Computed values

According to DFT-LDA, a neutral calcium antisite on the gallium site (Ca_Ga) (4-fold site) in SnGa₃Ir₄Ca₂ (P4̄m2, no. 115) (30 atoms/cell) has a D(E) averaged from about 0.4 eV below to about 0.4 eV above EF of 0.398 states/eV per atom.
At the HSE12s level, Ag substituting for Zn in SrPtCuZn (R3m) (1 in 8) shows a D(E) averaged from about 0.4 eV below to about 0.4 eV above EF of 0.323 states/eV per atom.
According to r2SCAN meta-GGA, NiPt₂Co₃Fe₆ (P4mm, no. 99) (remark: doubtful: it relaxed to a cell whose proportions differ from the given one's by over 8%) has a D(E) averaged from about 0.4 eV below to about 0.4 eV above EF of 0.662 states/eV per atom, an electron spin polarization in an energy window around EF of -62.16 %, a VRH shear modulus G of 80.20 GPa, a Hill-averaged Young's modulus of 212.3 GPa, a c11 of 287.4 GPa and a c12 of 139.5 GPa.
According to DFT (PBEsol), a neutral lanthanum vacancy defect (Vac_La) (14-fold site) in AuPd₂La₅ (I4/mcm, no. 140) (32 atoms/cell) has a D(E) averaged from about 0.4 eV below to about 0.4 eV above EF of 1.155 states/eV per atom.
At the BEEF-vdW level, Pd₄Sc₅Ge₆ (C2/m, no. 12) shows a D(E) averaged from about 0.4 eV below to about 0.4 eV above EF of 0.356 states/eV per atom.
At the TM level, MgBa₃O (Pm3̄m, no. 221) shows a D(E) averaged from about 0.4 eV below to about 0.4 eV above EF of 0.969 states/eV per atom.
At the HSE06 hybrid DFT level, Pd₅VAs (P4/mmm, no. 123) shows a D(E) averaged from about 0.4 eV below to about 0.4 eV above EF of 0.251 states/eV per atom, an electron spin polarization in an energy window around EF of 34.32 % and a largest single-site spin moment (m_max) of 2.022 Bohr magnetons.
At the AM05 level, a neutral cobalt vacancy defect (Vac_Co) in AlCuCo (P2₁/m, no. 11) (24 atoms/cell) shows a D(E) averaged from about 0.4 eV below to about 0.4 eV above EF of 0.791 states/eV per atom, an electron spin polarization in an energy window around EF of -51.35 %, a total spin magnetic moment of the cell of 9.078 Bohr magnetons and a largest single-site spin moment (m_max) of 1.370 Bohr magnetons.
According to WC, W₃UN₈ (Pm3̄m, no. 221) has a D(E) averaged from about 0.4 eV below to about 0.4 eV above EF of 0.584 states/eV per atom.
According to HSE06 hybrid DFT, a neutral palladium vacancy defect (Vac_Pd) (site 2 of 2) in InPd₃Nb₁₂ (Pmmm, no. 47) (32 atoms/cell) has a D(E) averaged from about 0.4 eV below to about 0.4 eV above EF of 0.829 states/eV per atom.
At the HSE06 hybrid DFT level, a neutral Ga interstitial in SrAg3Ga (I4mm) (25-atom cell) shows a D(E) averaged from about 0.4 eV below to about 0.4 eV above EF of 0.348 states/eV per atom.
At the DFT-LDA level, Cu₃Pd₇ (C2/m, no. 12) shows a D(E) averaged from about 0.4 eV below to about 0.4 eV above EF of 1.054 states/eV per atom.
At the DFT (PBEsol) level, a nickel-for-silver substitution (Ni_Ag) in AgAu₂Mn (I4̄m2, no. 119) (1 of 9 replaced) shows a D(E) averaged from about 0.4 eV below to about 0.4 eV above EF of 0.414 states/eV per atom, an electron spin polarization in an energy window around EF of -28.75 %, a total spin magnetic moment of the cell of 38.01 Bohr magnetons and a largest single-site spin moment (m_max) of 4.061 Bohr magnetons.
At the HSEsol level, a zirconium-for-calcium substitution (Zr_Ca) in Pt₃IrCa₂Si₄ (C222, no. 21) (1 of 6 replaced) shows a D(E) averaged from about 0.4 eV below to about 0.4 eV above EF of 0.262 states/eV per atom.
According to BEEF-vdW, a germanium-for-nickel substitution (Ge_Ni) (site 4 of 4) in Ni₄Co₃Fe₈Mn (P4mm, no. 99) (25% Ge-doped) (remark: doubtful) has a D(E) averaged from about 0.4 eV below to about 0.4 eV above EF of 0.977 states/eV per atom, an electron spin polarization in an energy window around EF of -26.17 %, a total spin magnetic moment of the cell of 22.61 Bohr magnetons and a largest single-site spin moment (m_max) of 2.637 Bohr magnetons.
According to AM05, neutral interstitial zinc (Znᵢ) in Zn₅PtLa₆ (C2/m, no. 12) (36 atoms/cell) has a D(E) averaged from about 0.4 eV below to about 0.4 eV above EF of 0.848 states/eV per atom.
At the r2SCAN meta-GGA level, a sodium-for-gold substitution (Na_Au) in β-AuTi₃ (1 of 8 replaced) shows a D(E) averaged from about 0.4 eV below to about 0.4 eV above EF of 1.051 states/eV per atom.
At the DFT-LDA level, a gallium-for-rhodium substitution (Ga_Rh) in RhSr₃N₃ (P6₃/m, no. 176) (1 of 4 replaced) shows a D(E) averaged from about 0.4 eV below to about 0.4 eV above EF of 0.592 states/eV per atom.
According to SG4, a tantalum-for-indium substitution (Ta_In) in damiaoite (In₂Pt) (1 of 16 replaced) has a D(E) averaged from about 0.4 eV below to about 0.4 eV above EF of 0.478 states/eV per atom.
At the r2SCAN meta-GGA level, SnCu₂SrSb₂ (P3̄m1, no. 164) shows a D(E) averaged from about 0.4 eV below to about 0.4 eV above EF of 0.176 states/eV per atom.
At the DFT-LDA level, Y2BiO2 (I4/mmm) shows a D(E) averaged from about 0.4 eV below to about 0.4 eV above EF of 0.128 states/eV per atom.
At the HISS level, Zr4AuGa (P4/mcc) shows a D(E) averaged from about 0.4 eV below to about 0.4 eV above EF of 0.875 states/eV per atom.
According to MS-PBEl, Ni₅CoGe₂ (Pbam, no. 55) has a D(E) averaged from about 0.4 eV below to about 0.4 eV above EF of 0.506 states/eV per atom, an electron spin polarization in an energy window around EF of -18.74 % and a largest single-site spin moment (m_max) of 1.090 Bohr magnetons.
According to r2SCAN meta-GGA, the neutral hydrogen interstitial (Hᵢ) in Ag₆TeO₈ (R3̄, no. 148) (30 atoms/cell) has a D(E) averaged from about 0.4 eV below to about 0.4 eV above EF of 0.330 states/eV per atom.
At the HSE06 hybrid DFT level, a lead-for-gallium substitution (Pb_Ga) (site 2 of 2) in Ga₂ZnCuRh₄ (P4/mmm, no. 123) (1 of 8 replaced) shows a D(E) averaged from about 0.4 eV below to about 0.4 eV above EF of 0.338 states/eV per atom.
According to HISS, an indium-for-tin substitution (In_Sn) in Sn₃NiIr₂Sc₃ (P6̄2m, no. 189) (16.7% In-doped) has a D(E) averaged from about 0.4 eV below to about 0.4 eV above EF of 0.263 states/eV per atom.
At the HSE12 level, an arsenic-for-bismuth substitution (As_Bi) in BiAgYb (P6₃mc, no. 186) (1 of 12 replaced) (remark: doubtful) shows a D(E) averaged from about 0.4 eV below to about 0.4 eV above EF of 0.027 states/eV per atom.
According to MS0, IrCr₄Mo (F4̄3m, no. 216) has a D(E) averaged from about 0.4 eV below to about 0.4 eV above EF of 0.905 states/eV per atom.
At the AM05 level, a neutral nickel antisite on the aluminum site (Ni_Al) (site 4 of 7) in Al₇Ni₃CoRh₃ (P1, no. 1) (28 atoms/cell) shows a D(E) averaged from about 0.4 eV below to about 0.4 eV above EF of 0.550 states/eV per atom.
At the BEEF-vdW level, BiLa₄As₂ (P2₁/m, no. 11) shows a D(E) averaged from about 0.4 eV below to about 0.4 eV above EF of 0.869 states/eV per atom.
At the MS1 level, Hg substituting for Zn in Fe2ZnAl (I4/mmm) (1 in 9) shows a D(E) averaged from about 0.4 eV below to about 0.4 eV above EF of 0.436 states/eV per atom, an electron spin polarization in an energy window around EF of -30.24 %, a total spin magnetic moment of the cell of 37.09 Bohr magnetons and a largest single-site spin moment (m_max) of 2.181 Bohr magnetons.
At the HSE12s level, a barium-for-calcium substitution (Ba_Ca) in PtRh₃Ca₂ (R3̄m, no. 166) (1 of 8 replaced) shows a D(E) averaged from about 0.4 eV below to about 0.4 eV above EF of 0.498 states/eV per atom.